- MgCd2ZnTe4 (space group I-4): at 0 K, r²SCAN largest linear electro-optic coefficient at constant strain 5.09 pm/V, n³r^S/ε in the optimum orientation (ε ∥ applied field) 9.28 pm/V, largest n³r at constant strain 90.3 pm/V
- SrNd₄Si₃O₁₃ (space group P6₃): HSE06 (remark: 4f levels left out) calculated direct band gap 6.39 eV, calculated fundamental gap including spin–orbit effects 6.36 eV
- Ta₂S (space group C2/m): r2SCAN intermediate principal plasma energy normalized to the largest 0.92, flat-surface absorptance averaged over the solar spectrum 43 %, light transmittance τv of a layer of thickness 200 nm under daylight illumination 0.00 %, LSPR quality factor −ε′/ε″ (λ = 555 nm) 0.00, reflectance R at λ = 555 nm 52 %, ΔR between polarizations at 555 nm 3 points
- Cs3In2Sb2 (space group Immm), (017) surface: r²SCAN+rVV10 work function 2.46 eV